Calculations on the double Shockley stacking fault (6,2) on (0001) in SiC (space group P63mc) (4H polytype, Zhdanov numbers counted towards the Si face, with 10×10²⁰ free electrons per cm³) with HSE06 on r²SCAN geometries (remark: not checked against measurements; the cell has little or no gap) yield a planar fault energy of -203 mJ/m².